Computed values

Crystal  Symmetry  Method  Mean net atomic charge of Lu from Bader analysis [e]  Mean net atomic charge of Rh from Bader analysis [e]  Mean net atomic charge of C from Bader analysis [e]
LuRh₃C  Pm3̄m, no. 221  DFT (r2SCAN)  1.70  -0.31  -0.77